Calculated properties

Task: estimate the DFT-r2SCAN result for Fe$_{2}$CoAl$_{2}$B$_{2}$ (Cmmm).
Answer: cell volume per atom 9.8 Å³/atom

Q: What does r2SCAN+rVV10 give for MgAl$_{2}$Se$_{2}$S$_{2}$ (R$\bar{3}$m)?
A: The cell volume per atom is 22.4 Å³/atom.

Task: estimate the DFT-r2SCAN result for TiTaC$_{2}$ (I4$_{1}$/amd).
Answer: net magnetization 0.00 Bohr magnetons per atom

Task: estimate the DFT-r2SCAN result for ScCo2Sn (Fm-3m).
Answer: heat of formation -0.36 eV per atom